Calculated properties

Calculations on wurtz-stannite SnCdLi2S4 (+3% equibiaxial strain in (010), other strain components zero) with DFT-PBE yield a calculated min. direct gap of 1.767 eV. Experiment gives unstrained SnCdLi2S4 (Pmn21) an optical gap of 3.26 eV (diffuse-reflectance spectroscopy).
Calculations on orthorhombic MnCrO4 (Cmmm) (+2.4% axial strain along [001] at fixed cross-section) with MACE-MPA-0 (machine-learned potential) yield an energy difference ΔE with respect to the unstrained lattice of 7.340 meV/atom and an applied uniaxial stress (σ > 0 for tension) of 9.656 GPa.
Calculations on Mg2Br3I (P-6m2) with TPSS yield an electron band mass of 0.30 m0.
With WC, we obtain for WIr3O8 (R-3) (-1.2% biaxial strain in the (0001) plane) a density of electronic states g(E) within roughly 0.4 eV on either side of the Fermi level of 0.327 states/eV per atom.